Computed values

V2OTe2 (I4/mmm); r²SCAN+rVV10; volume per atom 21.3 A^3/atom